DFT results

According to harmonic transition-state theory on rev-vdW-DF2, the reaction Ni(dmap)2* → Ni(CH3N(CH3)CH2C(CH3)O)(dmap)* + H* on Al/Ni-terminated NiAl(110) precovered with 1.8 dmap per nm² (1.64 nm² cell, dmap: 1-dimethylamino-2-propoxide) (remark: this method missed its lab check on clean surfaces' barriers; the barrier may be too high, as the path starts above the reactants' lowest state; the layer rearranges into a higher form than its reference, and a lower one may exist; the search may have missed a lower arrangement of the layer; may be too fast, as any rise to the separated fragments isn't counted) has a log₁₀ of the forward rate constant kf (s⁻¹) at 200 °C of -1.9, a log₁₀ of the forward rate constant kf (s⁻¹) at 300 °C of 0.8, a log₁₀ of the forward rate constant kf (s⁻¹) at 400 °C of 2.6 and a base-10 logarithm of the reaction probability per incident gas molecule at 300 °C, if not blocked by the layer of -11.1. At the r²SCAN with semicore states level, an In atom (bonded to 6 O at 2.12 to 2.31 Å) in In-Zn-O in the amorphous phase (In:Zn at. ratio 5:1) (defect-free, melt-quenched sample 4) (remark: such values missed their lab check, which had only other elements; a learned potential made the glass) shows a ¹¹⁵In nuclear quadrupole coupling constant (C_Q) of 111 MHz. According to LC-ωPBE-D3(BJ)/SMD//B3LYP-D4, Si-O bond breaking in Si(C₂H₅)(CH₃)₂-OSiH₃ by acid hydrolysis with aqueous H₃O⁺, as a cluster model of a silylated oxide or low-k film (reactants plus 3 explicit H2O, etchant conc. 1 M, direct non-adduct route) (remark: this method missed its lab check; probably too high, as the hydronium must stay beside the bond) has an activation free energy at 25 °C (largest rise from the reactants or any earlier minimum) of 101.5 kJ mol⁻¹ and a log10 of the pseudo-first-order Eyring rate constant per bond in s⁻¹ at 25 °C and 1 mol/L etchant of -5.0. At the HSE06 (partly with r²SCAN force constants) + T-matrix and Boltzmann transport level, Na at a substitutional site (Na_Ge) in Ge (1E20 defects/cm3 of charge -3, Na shifted off its lattice site (interstitial-like, adjacent vacancy), phonon scattering by carriers not included) (remark: the same calculation in r2SCAN missed its lab check on dopants that give free carriers; from a small supercell, whose images affect the defect strongly; rough, as an atom is too loosely held to be harmonic) shows a LTC at 300 K with the defect modelled solely by its mass difference ΔM of 59.1 W/(m·K) and a lattice thermal conductivity κL at 300 K including only the force-constant perturbation of the defect of 25.7 W/(m·K). According to r²SCAN ΔSCF on r²SCAN+rVV10 geometries, an N atom (bonded to N and 3 Ti of the surface) of adsorbed atomic N on TiN(111), with a full layer of NH in the places of the next N (coverage 1.08 per nm²) (remark: not checked against measurements; an idealized termination; a bond of the surface opens) has a shift in N 1s core ionisation energy (binding energy plus adsorbate-free surface work function) relative to nitrogen attached to 3 H in NH₃ gas of -5.61 eV, a nitrogen 1s chemical shift (initial-state part, relative to nitrogen bonded to 3 H in NH₃ vapour, after adding the work function of the surface without adsorbates) of -0.45 eV and a final-state (FS) term of the N 1s CLS (ref. N bound to 3 H in NH₃ gas, adsorbate-free surface WF added) of -5.16 eV. At the HSE06 ΔSCF on r²SCAN+rVV10 geometries level, a Zn atom (bonded to 2 O of the surface) of the adsorbed product of the step O-H* + O-ZnEt* → (O)2Zn* + C2H6 (earlier: ZnEt2 binds at O-H and loses Et as C2H6) on hydroxylated (1̄11) surface of monoclinic HfO₂ with 2.3 terminal and 2.3 bridging OH groups per nm² (surface coverage 0.76 nm⁻²) (remark: not checked against measurements; the product may have lower forms) shows a Zn 2p3/2 BE shift referenced to Zn bonded to 2 C in the free diethylzinc molecule of -0.31 eV. According to HISS, a Si dangling bond (backed by three Si, a model of the Pb1 centre) near the interface of SiO₂ on (001) silicon (0.6 Å into the Si from interface 2, total charge 0, reaction: Si-H + H2S → Si-SH + H2) (remark: one path at one site in one model; the reactants have a lower arrangement; not checked against measurements) has an ETS − EIS of 1.71 eV and a total-energy change from initial to final state of -0.41 eV. According to PW6B95-D3(BJ)//ωB97X-D3(BJ), the gas-phase protolysis TaCl5 + PH3 → Ta(PH2)Cl4 + HCl (remark: the same calculation in ωB97M-V missed its lab check on activation energies) has an activation enthalpy ΔH‡ at 298 K for the singlet pathway from isolated reactants of 86.8 kJ mol⁻¹.